DFT results

At the GGA-PBEsol level, Mg8Cu5AuGe2 in C2/m (at 4 GPa) shows an electronic density of states near the Fermi level (within about 0.4 eV) of 0.275 states/eV per atom.
According to GGA-PBEsol, rhombohedral Au<sub>3</sub>PdSn<sub>3</sub> in R-3, #148 has an electronic density of states near the Fermi level (within about 0.4 eV) of 0.392 states/eV per atom.